Calculations on one additional F atom incorporated in an amorphous Ta$_{50}$Si$_{20}$N$_{30}$ matrix (averaged over the simulated samples) with r2SCAN on a learned potential's geometries (remark: a learned potential made the glass) yield a ⟨l⟩ along the easiest endless path of 1.5 Å.